Simulation summary

Ca<sub>3</sub>HfZr<sub>2</sub>N<sub>6</sub>(512) (C2/m) (CaZrN<sub>2</sub> (out of Ca<sub>3</sub>HfZr<sub>2</sub>N<sub>6</sub>) termination above Ca<sub>2</sub>HfZrN<sub>4</sub> (out of Ca<sub>3</sub>HfZr<sub>2</sub>N<sub>6</sub>) and Ca<sub>3</sub>HfZr<sub>2</sub>N<sub>6</sub>) was studied in DFT (r2SCAN), where its surface energy per unit area equals 1.6 J m-2.